Simulation summary

r²SCAN predicts that Y3RhZn2 (space group P4/mmm, #123) has a formation energy of -0.57 eV per atom.